Simulation summary

Formula & Space group & System & Theory & Remark & Result \\
\hline
amorphous In$_2$O$_3$ & - & In atom (neighbours O at 2.15, 2.20, 2.26, 2.32 and 2.38 Å; H at 1.80 Å; nearest metal In at 3.33 Å; 1.8 Å from the defect) at an O vacancy holding one H (charge +1; as H on metal; the missing O was bonded to 4 In; nearest metals In at 2.0 Å, In at 2.4 Å, In at 2.5 Å, In at 2.6 Å and In at 3.4 Å) & r2SCAN ΔSCF & not checked against measurements; a learned potential made the glass; without the cell's charged background, about 0.2 eV higher per unit of positive charge & In 3d BE shift vs. mean In BE of the defect-free film 0.10 eV \\
CH$_2$NH$_2$* dissociation into CH$_2$* and NH$_2$* on the Co/Si-terminated CoSi$_2$(110) surface & - & - & harmonic transition-state theory on optB88-vdW//rev-vdW-DF2 & the same calculation in rev-vdW-DF2 missed its lab check on barriers & log10 of the rate constant of the forward reaction in s⁻¹ at 200 °C 3.8; log10 of the rate constant of the forward reaction in s⁻¹ at 300 °C 5.5; log10 of the rate constant of the forward reaction in s⁻¹ at 400 °C 6.7; log10 of the reverse rate constant in s⁻¹ at 300 °C, per site at unit coverages -3.0 \\
reaction Rh(acac)(CO)2* + H* → Rh(CO)2* + Hacac* on Rh(211) precovered with 11.2 H per nm² & - & 1.78 nm² cell, Hacac: acetylacetone (enol), acac: acetylacetonate & harmonic transition-state theory on optB88-vdW//rev-vdW-DF2 & the same calculation in rev-vdW-DF2 missed its lab check on clean surfaces' barriers; the barrier may be too low, as DFT didn't follow the whole path; DFT didn't follow the whole path; may be too fast, as any rise to the separated fragments isn't counted & log10 of the forward rate constant in site⁻¹ s⁻¹ at 200 °C and unit coverages 9.5; log10 of the forward rate constant in site⁻¹ s⁻¹ at 300 °C and unit coverages 10.2; log10 of the forward rate constant in site⁻¹ s⁻¹ at 400 °C and unit coverages 10.7 \\
monoclinic Ga$_2$O$_3$ & - & F$_{O}$–Fe$_{Ga}$ complex, charge 0, spin 2, on the O site with 3 Ga at a mean 1.91 Å and the Ga site with 6 O at a mean 2.00 Å, about C1 symmetry, nucleus: O with 3 Ga at 1.84 to 2.03 Å and 1 Fe at 2.13 Å, 2.13 Å from the atom with the most spin & DD-PBE0 on HSE06 geometries & the sign means little, as η is near 1 & electric quadrupole interaction constant eQV_zz/h of O-17 3.17 MHz \\
t-phase HfO$_2$ (P42/nmc) with 12.5% Gd (cation-site basis) and 3.12% compensating O vacancies (O-site basis) & - & film constrained in plane to the (001) net of the polar phase, biaxially strained by +2%, own lowest-energy orientation, alloy modeled by one Hf$_{28}$Gd$_4$O$_{62}$ SQS & HSE06 on r2SCAN+rVV10 geometries & not checked against measurements; the tetragonal cell is distorted, and is tetragonal only on average; 4f levels left out & highest occupied state relative to that of the polar Pca2_1 film (anion alignment) 0.06 eV; conduction band edge relative to that of the polar Pca21 film, with levels aligned at the anions 0.54 eV \\
formation of Ru(CH$_2$CHCH$_2$)$_2$(SiH$_2$Cl)Cl from Ru(CH$_2$CHCH$_2$)$_2$ and SiH$_2$Cl$_2$ by gas-phase oxidative addition & - & - & ωB97M-V//ωB97X-D3(BJ) & - & Eckart tunnelling correction κ for the highest-energy TS at 100 °C 1; Eckart tunnelling correction κ for the highest-energy TS at 200 °C 1; Eckart tunnelling correction κ for the highest-energy TS at 300 °C 1; Eckart tunnelling correction κ for the highest-energy TS at 400 °C 1 \\
interstitial Zr solute atom in hydrogenated amorphous silicon carbonitride SiCN:H (39% H) & - & defect charge +2, E$_F$ at mid-gap, mean over cells (lowest-energy site in each) & r2SCAN & not checked against measurements; the glass is a bond-switching model & heat of solution relative to bulk Zr 2.09 eV; formation energy with μ_Zr set to the energy of an isolated Zr atom -3.58 eV \\
dissociation of [Sn(CH$_3$N$_5$)(OH)(H$_2$O)$_2$]⁺ into [Sn(CH$_2$N$_5$)(OH)(H$_2$O)$_2$] and H⁺ in aqueous solution & - & ligand, in any protonation state: 5-aminotetrazolate & r2SCAN-D4/SMD//B3LYP-D4 with 12 explicit outer waters & the same calculation in ωB97M-V/SMD missed its lab check; the method's mean absolute error on like measurements is 2.6 log units & acid ionization constant (pK_a) at 25 °C 0.6 \\
β-phase Si$_3$N$_4$(0001) at coverages of 6.0 NH$_2$ nm⁻² and 6.0 NH nm⁻² & - & reaction N-InMe(NH2)* + NH3 → N-In(NH2)2* + CH4 (co-reactant's ligand exchange; following N-H* + InMe3 → N-InMe2* + CH4 and then N-InMe2* + NH3 → N-InMe(NH2)* + CH4; the grafted In is bonded to one N and two NH2 of the surface), simulation cell of area 1.50 nm² & transition-state theory on r2SCAN+rVV10 & this method missed its lab check on barriers & common logarithm of the rate coefficient in s⁻¹ for reaction from the adsorbed state at T = 300 °C 0.0; common logarithm of the rate coefficient in s⁻¹ for reaction from the adsorbed state at T = 400 °C 1.8 \\
amino-functionalized (001) facet of monoclinic-phase HfO$_2$, carrying 3.8 NH$_2$ bridges and 3.8 OH bridges per nm² & - & B atom (bonded to 3 F, and to O of the surface) of intact adsorbed BF3, surface concentration Γ = 0.95 nm⁻² & HSE06 ΔSCF on r2SCAN+rVV10 geometries & not checked against measurements; the surface is metastable, as it has a lower form & E$_B$(B 1s) − E$_B$(B 1s of B bonded to 3 F in gas-phase BF$_3$) -4.46 eV \\
C diffusion along the coincidence interface of W(001) with TiN(001) & - & matched at 8:9 surface cells, rotated by 45°, TiN strained by -0.2% and -0.2% & RPBE & the same calculation in r2SCAN missed its lab check; an idealized interface & E(substitutional C) − E(most stable C state there) 0.25 eV; energy penalty for interstitial occupancy by C relative to its most stable state there 0.00 eV \\
TiSi$_2$ & Cmcm, no. 63 & self-supporting film (orientation (010), thickness 4.28 nm), atomic layers: 31, termination: Si on Ti (both surfaces), as-cut outer layer spacing: 1.99 Å, temperature: 300 K, current direction: [100], projection: atomic spheres & r2SCAN & - & G$_{layer}$/G$_{total}$ (ballistic, layer 1 from the top, Si) 6.3 %; G$_{layer}$/G$_{total}$ (ballistic, layer 2 from the top, Ti) 8.6 %; G$_{layer}$/G$_{total}$ (ballistic, layer 3 from the top, Si) 0.8 %; G$_{layer}$/G$_{total}$ (ballistic, layer 4 from the top, Si) 0.5 %; G$_{layer}$/G$_{total}$ (ballistic, layer 5 from the top, Ti) 6.3 %; G$_{layer}$/G$_{total}$ (ballistic, layer 6 from the top, Si) 1.2 % \\
extra Ge atom in OSG (SiCOH) in which one quarter of the bridges are CH$_2$ & - & defect charge +2, E$_F$ at mid-gap, mean over cells (lowest-energy site in each) & r2SCAN & not checked against measurements; the glass is a bond-switching model & heat of solution relative to bulk Ge 5.26 eV; formation energy with μ_Ge set to the energy of an isolated Ge atom 1.39 eV \\
3C-SiC & - & Li$_{Si}$ defect, net charge: -1, number of unpaired electrons: 2 & r2SCAN & rough, as its electronic state depends on the k-points & nearest-neighbor Li–C distance 1.97 Å; radial force constant of the shortest Li–C pair 4.4 eV/Å²; d(Li–C) for the 2nd closest C atom 2.02 Å; k$_{stretch}$(Li–C) for the 2nd closest C atom to Li 2.7 eV/Å²; 3rd to 4th shortest Li–C interatomic distance 2.14 Å; Li–C stretching force constant for the 3rd to 4th nearest C atoms 2.1 eV/Å² \\
MnCl2(10-14) & - & reaction Mn* + Cl* + HCOOH(g) → Mn(HCOO)* + HCl(g) at a top Mn atom (originally bonded to 5 Cl), 1.58 nm² cell & ωB97M-V//r2SCAN+rVV10 & not checked against measurements & energy change on ligand uptake 0.14 eV \\
Hf adatom on a free-standing h-BN monolayer with a 21.8° 5-7 grain boundary with N-N bonds & - & - & RPBE on r2SCAN+rVV10 geometries & not checked against measurements; a trap on the path costs more to leave; from below, a trap on the path costs more to leave; the highest hop lies on one face, not in the crossing; assumes that the spin changes freely & activation energy for passing through the sheet from above, starting from the landing site 0.39 eV; energy barrier for penetration through the sheet from below, measured from the landing site 0.56 eV \\
rutile GeO$_2$ & - & vanadium incorporated on the Ge sublattice, charge 0, spin 1/2, about D2h symmetry, nucleus: Ge with 6 O at 1.87 to 1.92 Å, 2.89 Å from the atom with the most spin, mean of 2 alike & PBEsol on HSE06 geometries & - & e²qQ/h of ⁷³Ge -17.3 MHz; spin-up minus spin-down electron count in the atom's Voronoi cell 0.014 electrons \\
bilayer of H-MoSTe (S-Mo-Te from the bottom) in AbA BcB stacking & - & bottom-up stacking notation, uppercase anions & r2SCAN+rVV10 & not checked against measurements; rough, as the gap is nearly or fully closed & valence band edge E$_v$ at the zone centre relative to the vacuum above the top surface -3.453 eV; share of the VBM partial charge density in layer 1 from the bottom 98 %; share of the VBM partial charge density in layer 2 from the bottom 2 %; CBM energy at the K point referenced to the top-surface vacuum level -3.446 eV; layer-projected weight of the conduction band minimum (CBM) on layer 1 from the bottom 0.00 %; layer-projected weight of the conduction band minimum (CBM) on layer 2 from the bottom 100 % \\
IrSi & Pnma, no. 62 & vacancy-mediated migration of Pd, substitutional on the Ir site, paired with an Ir vacancy, b < a < c setting & RPBE on r2SCAN geometries & not checked against measurements; an upper bound; activation energies built on it missed their lab check & diffusion barrier along [010] 2.77 eV; upper bound on E$_m$ for in-plane migration in (100) 2.96 eV; upper limit on the migration energy for diffusion in all three dimensions 2.96 eV; maximum saddle-point energy of the dopant-moving jumps, with the lowest dopant–vacancy pair as zero 2.75 eV \\
NbN & Fm-3m & under a constant hydrostatic pressure of 4 GPa, in tension along [111], other stresses relaxed, stress and strain counted from the hydrostatic state & r2SCAN & in r2SCAN the structure is unstable, or nearly so, even before it's strained & lateral strain in the [1$\bar{1}$0] direction at 45% elongation -9.0 %; lateral strain in the [1$\bar{1}$0] direction at 47.5% elongation -9.1 %; lateral strain in the [1$\bar{1}$0] direction at 50% elongation -9.3 %; lateral strain in the [1$\bar{1}$0] direction at 52.5% elongation -9.4 %; lateral strain in the [1$\bar{1}$0] direction at 55% elongation -9.5 %; lateral strain in the [1$\bar{1}$0] direction at 57.5% elongation -9.6 % \\
Sn on B's site beside O on N's site in free-standing monolayer h-BN & - & - & r2SCAN+rVV10 + spin-orbit coupling & such values missed their lab check & (+1/0) thermodynamic transition level above the valence band edge -0.50 eV; ε(+1/0) − E$_{vac}$ -6.54 eV; (0/-1) thermodynamic transition level above the valence band edge 4.56 eV; ε(0/-1) − E$_{vac}$ -1.48 eV \\
zero-bias MIM junction of FE ZrO$_2$(001) (Pca2_1) with W(110) on both sides & - & 8 cation planes thick, bcc W strained to fit the film, abrupt single-domain model, polarization counted from cubic fluorite, with 1 O removed for each outermost cation at its top interface, at the top electrode & r2SCAN+rVV10 & this method missed its lab check; includes any change in the interface's bonding & ΔΦ$_B$ for electrons (P away from electrode − P toward electrode) 0.80 eV; effective screening length of the electrodes 0.070 Å \\
Ti2N & P42/mnm & Ir migration by the vacancy mechanism, on Ti's site, paired with a vacancy of Ti, rich limits set by the pure elements or spontaneous vacancies, ignoring other compounds & RPBE on r2SCAN geometries & the same calculation in r2SCAN missed its lab check; diffusion in real samples may be far faster & activation energy of diffusion with equilibrium vacancies, Ti-rich 5.10 eV; activation energy of diffusion with equilibrium vacancies, N-rich 3.32 eV \\
gas-phase oxidative addition of Si$_2$H$_6$ to Ir(Me-amd)(CO), giving Ir(Me-amd)(SiH$_3$)$_2$(CO) & - & Me-amd: N,N'-dimethylacetamidinate & PW6B95-D3(BJ)//ωB97X-D3(BJ) & the same calculation in ωB97M-V missed its lab check on transition metals' reaction enthalpies & enthalpy change of the reaction at 298 K -277.7 kJ/mol \\
protolytic ligand substitution of HfI$_4$(g) with HN(CH$_3$)$_2$(g) that produces Hf(N(CH$_3$)$_2$)I3(g) and releases HI(g) & - & - & CCSD(T)//ωB97X-D3(BJ) & the same calculation in ωB97M-V missed its lab check on transition metals' reaction enthalpies & enthalpy change of the reaction at 298 K 38.4 kJ/mol \\
amorphous SiO$_2$ with a surface OH density of 4.1 nm⁻² & - & band of the umbrella of CH3 bonded to N (one mode per cell) at the reacting site after the step O-H* + (O)2Hf(NEtMe)2* → (O)3Hf(NEtMe)* + HNEtMe (earlier: Hf(NEtMe)4 binds at O-H and loses NEtMe as HNEtMe, then the grafted group loses NEtMe as HNEtMe to another O-H), simulation cell of 1.5 nm² & r2SCAN+rVV10 & not checked against measurements; one small patch, and a learned potential made the glass; the product may have lower forms & infrared intensity per cell for polarization perpendicular to the surface 2.4 km/mol \\
Si0.5Ge0.5(100)-(2×1), with one Cl on each dimer atom & - & surface Ge atom (bonded to 3 Si, and to C of the adsorbate; 2.0 Å below the adsorbate-free surface's top heavy atom) beside reacted AlMe2(OiPr) (split into C4H10AlClO (with Cl from the slab, with no bond to the surface) and CH3 (on Ge)), coverage 0.82 per nm² & r2SCAN ΔSCF on r2SCAN+rVV10 geometries & its lab check passed, but had no case like this; one random arrangement of the alloy; a 3p hole stands in for the 3d one; other products may be lower & binding energy E$_b$ of the germanium 3d5/2 level with respect to the vacuum level of the surface without adsorbates (calibrated to one measured line) 35.06 eV; XPS chemical shift of Ge 3d5/2 from the substrate component 0.07 eV; Ge 3d5/2 CLS in the initial-state approximation, relative to the substrate peak -0.12 eV; core-hole screening contribution to the Ge 3d5/2 BE shift relative to the substrate signal 0.19 eV \\
amorphous gallium zinc oxide with an atomic Ga:Zn ratio of 5:1 & - & Ga atom (neighbours O at 1.79, 1.84, 1.86 and 1.90 Å; nearest metal Ga at 3.00 Å; 4.54 Å from the defect) at an O vacancy holding one H (charge 0; as H on metal; the missing O was bonded to 2 Ga and 1 Zn; nearest metals Ga at 1.6 Å, Ga at 1.9 Å, Zn at 2.3 Å, Ga at 3.0 Å and Ga at 3.3 Å) & r2SCAN & a learned potential made the glass; this form is never the stable one in HSE06 & s-orbital spin population in the atom's PAW sphere 0.004 electrons; p-orbital spin population in the atom's PAW sphere 0.004 electrons; spin-up minus spin-down d occupation in the atom's PAW sphere 0.000 electrons \\
Si(100)-(2×1) passivated with one Cl per dimer atom (two per dimer) & - & etch step (*Si)2(*SiCl)SnCl + Cl(g) → Sn-Cl-Si, with the radical bridging the two atoms whose bond has parted (Cl• breaking the Sn-Si back bond, from the Sn side; Sn in place of the reacting Si atom), cell area 1.18 nm² & HSE06-D3(BJ)//r2SCAN+rVV10 & not checked against measurements; without the halogen atom's spin-orbit coupling & pre-reaction adsorption energy, negative for a bound state -0.28 eV \\
nitrogen-containing SiO$_2$ on the ±(0001) surfaces of 4H-SiC & - & O vacancy (charge 0; 1.5 Å into the amorphous SiO2 from the interface at the C face (000-1) of 4H-SiC; nearest its centre are Si at 1.4 Å, Si at 1.5 Å and O at 2.4 Å) in a stack & PBEsol on HSE06 geometries & atoms' shifts narrowly missed their lab check; one small model of the interface & defect-induced Si 2p BE shift in the initial-state approximation (one atom, 3.9 Å from the defect center) 0.05 eV; defect-induced Si 2p BE shift in the initial-state approximation (one atom, 4.0 Å from the defect center) 0.05 eV; defect-induced N 1s BE shift in the initial-state approximation (one atom, 4.0 Å from the defect center) 0.00 eV \\
Si dangling bond (Si_3≡Si•) with added Cl near the HfSiO$_4$/Si(001) interface & - & top interface HfSiO$_4$/Si(001), no. 1, 0.7 Å on the Si side & r2SCAN & one site in one model; the site was built around H, so may be tight; a lower structure may be missing; not checked against measurements & reaction energy ΔE for passivation with a reservoir of Cl$_2$ molecules (Fermi level in the middle of the silicon band gap, negative when exothermic) -2.22 eV; ΔE$_{rxn}$ for passivation (HCl in, 1/2 H$_2$ out, E$_F$ at Si midgap, neg. = exothermic) -1.25 eV \\
amorphous indium zinc oxide with an atomic In:Zn ratio of 1:3 & - & O atom (bonded to 1 In and 3 Zn; 3.35 Å from the defect) (the higher in shift of 2 such) at an O vacancy holding one H (charge -1; as H on metal; the missing O was bonded to 1 In and 3 Zn; nearest metals Zn at 1.5 Å, Zn at 1.9 Å, In at 2.2 Å, Zn at 2.7 Å and Zn at 2.9 Å) & r2SCAN & not checked against measurements; a learned potential made the glass; it may ionize in a larger cell; metals trap two of the electrons, and in HSE06 such forms are almost never as stable as charge +1; without the cell's charged background, about 0.2 eV higher per unit of positive charge; with the core hole its sign may differ & O 1s binding energy shift in the initial-state approximation, relative to the O mean in the pristine film 0.16 eV; initial-state contribution to the O 1s binding energy shift, referenced to the same atom with no defect present -0.05 eV \\